Calculated properties

With DFT-r2SCAN, we obtain for Nb_Mn in Cu3Au-type MnPt3 (1 of 8 replaced) (remark: doubtful) a substitution energy of -1.2 eV.

Calculations on Au_Ir (next to 10 Ir and 2 Rh) in Ir7Rh [#225] (1 of 28 replaced) with MACE-MPA-0 (machine-learned potential) yield a substitution energy of 1.3 eV.